According to HSEsol, Al9ScZr2 in P-3m1 (remark: doubtful: it includes the strain energy of another functional's geometry) has an excess enthalpy over a mechanical mixture of Pm-3m ScAl3 and Pm-3m ZrAl3 of -1.324 meV atom⁻¹.